Calculated properties

KCu3MnS4 (space group #215), -0.75% biaxial strain in the (001) plane; PBEsol; net magnetic moment μ 0.33 μB/atom
CaPbZr2O6 (space group P4/mmm); PBE; lattice parameter a 4.160 Å; lattice parameter c 8.329 Å; theoretical density 6.058 g/cm3; mean distance to the closest neighbouring atom 2.241 Å
CuPt-ordered In2AsSb (space group #160); SevenNet-l3i5 (machine-learned potential); energy per atom referenced to the P4mm structure -163.7 meV per atom
AlBP2 (space group #38); LDA; E_f 0.18 eV atom⁻¹